First-principles data

- hexagonal RbLuCl₃ (P6₃/mmc): HSEsol theoretical band-gap energy 0.0 eV